1. Rh in Fm-3m, interstitial He, most stable site, He next to 6 Rh: r²SCAN shortest He-Rh distance 1.84 Å, distance of He from the nearest ideal Rh site 1.64 Å